Calculated properties

With harmonic transition-state theory on rev-vdW-DF2, we obtain for the reaction RhCp(CO)2* → RhCp(CO)* + CO* on Rh(111) precovered with 7.6 CO per nm² (in-plane cell area 1.57 nm²) (remark: this method missed its lab check on clean surfaces' barriers; may be too fast, as any rise to the separated fragments isn't counted) a log10 of the forward rate constant in s⁻¹ (200 °C) of 12.2, a log10 of the forward rate constant in s⁻¹ (300 °C) of 12.3, a log10 of the forward rate constant in s⁻¹ (400 °C) of 12.4 and a log10 of the reaction probability per collision from the gas (300 °C, if the layer doesn't block it) of 0.0.